Calculated properties

* α-cristobalite SiO2(101) with 4.9 single silanols per nm², Al atom (bonded to 3 C, and to O of the surface) of intact adsorbed AlEt3, coverage 0.61 per nm²: PBEsol ΔSCF on r2SCAN+rVV10 geometries (remark: not checked against measurements) core-level Al 2p3/2 binding-energy shift (relative to Al bonded to 3 C in gaseous AlEt3) -1.42 eV
* gaseous Ru(CO)2, name: dicarbonylruthenium: binary-encounter-Bethe (BEB) theory on Hartree-Fock orbitals with an ωB97M-V threshold (remark: not checked against measurements; Hartree-Fock's electronic state may differ from DFT's) electron-impact ionization rate coefficient (Maxwellian electrons, kT = 2 eV) 7e-16 m³/s, electron-impact ionization rate coefficient (Maxwellian electrons, kT = 3 eV) 3.9e-15 m³/s, electron-impact ionization rate coefficient (Maxwellian electrons, kT = 5 eV) 1.9e-14 m³/s, electron-impact ionization rate coefficient (Maxwellian electrons, kT = 10 eV) 8.4e-14 m³/s
* gaseous triisopropylaluminium (Al(iPr)3), C atom (bonded to 3 H and C; one of 6 alike), gas phase, single molecule: HSE06 ΔSCF on r2SCAN+rVV10 geometries (remark: its lab check passed, but lacked some of these elements) core-level C 1s binding energy (from the vacuum level, calibrated to one measured line) 290.20 eV, core-level C 1s binding-energy shift (relative to C bonded to 4 H in gaseous CH4) -0.64 eV
* product complex of the gas-phase ligand exchange Ir(acac)(CO)2 + AlCl3 → IrCl(CO)2 + Al(acac)Cl2, singlet; acac: acetylacetonate: ωB97X-D3(BJ) Ir-O distance (bond that the reaction breaks) 4.72 Å, Ir-O Mayer bond order (bond that the reaction breaks) 0.00, Al-Cl distance (bond that the reaction breaks) 2.35 Å, Al-Cl Mayer bond order (bond that the reaction breaks) 0.62, Ir-Cl distance (bond that the reaction forms) 2.37 Å, Ir-Cl Mayer bond order (bond that the reaction forms) 0.52
* zinc-blende SiGe (#216), H–O complex (H(i)–O(i)), an ordered alloy, charge +1, atom: Si with 1 O at 1.73 Å and 3 Ge at 2.37 to 2.39 Å, 1.7 Å from the defect: PBEsol ΔSCF on r2SCAN geometries (remark: such values missed their lab check; one k-point can split like atoms by about 0.3 eV; the frozen core may make Si's shifts 10 to 20% too large) core-level Si 2p binding-energy shift (relative to the perfect crystal) 1.00 eV
* borosilicate glass with four B to 15 Si (modelled as Si30B8O72), one Ar atom: transition-state theory on r2SCAN on r2SCAN+rVV10 geometries (remark: not checked against measurements; the glass is a bond-switching model; may hold only below about 10^5 Pa; uncertain by an order of magnitude or more; a real film may be far more permeable) log10 of the permeability in mol/(m s Pa) (dilute gas, 25 °C, median over 5 cells) -33.3
* rock-salt GaN doped with 25 at.% Yb (cation basis), no applied stress, one SQS realization with cell contents Ga36Yb12N48: r2SCAN+rVV10 (remark: this method missed its lab check) energy relative to the wurtzite phase 517.4 meV per formula unit
* the aqueous cleavage of the Si-H bond of Si-H on the dimer of a nine-atom cage cut from Si(100) and capped with H (a cluster model of silicon) by HF, 3 further explicit waters, etchant at 1 mol/L, direct path with no adduct: ωB97M-V/C-PCM//B3LYP-D4 (remark: this method missed its lab check; the change with temperature is unreliable) log10 of the Eyring rate per bond in s⁻¹ (80 °C, 1 mol/L of etchant) -7.8
* antipolar Pbca phase of ZrO2 with 6.25% Ge substitution on the cation sublattice, in-plane cell vectors of the polar phase's (001) plane scaled by 0% biaxial strain, own orientation of lowest energy, one special quasi-random Zr30Ge2O64 cell: r2SCAN+rVV10 volume per cation site 33.41 Å³, mean in-plane stress (positive if tensile) 1.8 GPa
* metal-ferroelectric-metal stack of (001)-oriented Pca2_1 Hf0.5Zr0.5O2 and Si-terminated CoSi2(001) at zero bias, 8 cation planes thick, ordered alloy, fluorite-type CoSi2 strained to fit the film, abrupt single-domain model, polarization counted from cubic fluorite, with 1 O removed for each outermost cation at its top interface: RPBE on r2SCAN+rVV10 geometries (remark: not checked against measurements; the electrode is strained by up to 5.1%) difference between the polarities in the two interfaces' mean electron barrier (polarized up minus down) -0.60 eV, energy difference between the polarities (polarized up minus down) 0.76 J/m²
* Al (#225), interstitial H (H(i)) diffusion, path: the lowest for long-range travel: RPBE (remark: a rival form or path lies close; the same calculation in PBEsol missed its lab check) migration volume (positive if pressure raises the barrier) 0.3 Å³, slope of the migration barrier with tensile biaxial strain in the (111) plane (minimum over orientations) -12 meV/%, slope of the migration barrier with tensile biaxial strain in the (111) plane (maximum over orientations) 2 meV/%, slope of the migration barrier with tensile strain under uniaxial stress along [100] 0 meV/%
* gaseous MnCl3, name: manganese trichloride: ωB97X-D3(BJ) harmonic wavenumber (mode 1 of 6 in ascending order) 84 cm-1, harmonic wavenumber (mode 2 of 6 in ascending order) 110 cm-1, harmonic wavenumber (mode 3 of 6 in ascending order) 113 cm-1, harmonic wavenumber (mode 4 of 6 in ascending order) 364 cm-1, harmonic wavenumber (mode 5 of 6 in ascending order) 459 cm-1, harmonic wavenumber (mode 6 of 6 in ascending order) 510 cm-1